{"compound": "ZrSi2-type hafnium disilicide", "method": "DFT-PBEsol", "K0 [GPa]": 139}
{"compound": "CoSO₄F", "space_group": "No. 15", "method": "DFT-r2SCAN", "magnetization M [μB/atom]": 0.00}
{"compound": "zirconium(IV) telluride", "system": "nanosheet", "method": "DFT (LDA)", "remark": "without LO-TO splitting", "highest optical phonon frequency at Γ [cm^-1]": 219}
{"compound": "ordered AlSeCl₀.₅Br₀.₅", "space_group": "No. 25", "system": "(001) plane strained biaxially by +1.2%", "method": "PET-MAD-S 1.6+D3(BJ) (machine-learned potential)", "cell volume per atom [Å³ per atom]": 22.9}
{"compound": "BaMoSe₄", "space_group": "No. 88", "method": "HSE06@PBE", "theoretical electronic band gap [eV]": 1.21}
{"compound": "ordered Mo₀.₇₅W₀.₂₅S₂", "space_group": "No. 44", "system": "+0.5% uniaxial strain parallel to [100]", "method": "DFT-r2SCAN", "hole conductivity effective mass (directional harmonic mean) [m0]": 0.658}
{"compound": "PbFCl", "space_group": "No. 216", "method": "DFT (LDA)", "remark": "without LO-TO splitting", "highest optical phonon frequency at Γ [cm^-1]": 210}
{"compound": "AgTe", "space_group": "No. 194", "method": "DFT-PBEsol", "density of states N(E) averaged over approximately EF ± 0.2 eV [states/eV per atom]": 0.623, "Fermi-surface average of vF [10⁵ m/s]": 6.137}
{"compound": "TaMoS2Se2", "space_group": "P-6m2", "method": "PBE+D3(BJ)", "formation energy per atom [eV atom⁻¹]": -0.85}
{"compound": "NaIn", "space_group": "Fd-3m", "method": "PW91", "density of states N(E) averaged over approximately EF ± 0.2 eV [states/eV per atom]": 0.257, "Fermi-surface average of vF [10⁵ m/s]": 7.334}
{"compound": "ordered Sn₀.₂₅Ge₀.₂₅Si₀.₅O₂", "space_group": "No. 35", "system": "-3% (001) biaxial strain, out-of-plane dimension fixed", "method": "optB86b-vdW", "conduction-band effective mass [m0]": 0.36}
{"compound": "CuCd₂ZnO₄", "space_group": "No. 156", "method": "DFT-PBEsol", "density of states N(E) averaged over approximately EF ± 0.2 eV [states/eV per atom]": 0.420, "spin polarisation in the vicinity of the Fermi level [%]": -44.38, "highest spin moment of any atom [μ_B]": 0.326}